Calculated properties

Crystal; Symmetry; Theory; Result
PbEuO2H2Br2; Cm; r²SCAN; magnetic moment per atom 0.88 μB per atom
Be2NaF5; C2; r²SCAN; "minimum beryllium–fluorine bond distance d_min 1.48 Å; minimum sodium–fluorine bond distance d_min 2.32 Å"
KCeSiSe4; P21; r2SCAN+rVV10; "depth of the opposite-spin VBM below the overall VBM 1.01 eV; conduction band edge splitting ΔEc between spin channels 0.66 eV"
ReNaO2F4; P-42_1m; r2SCAN+SOC; "SOC-induced valence-band spin splitting 0.00 meV; CB spin splitting 61 meV"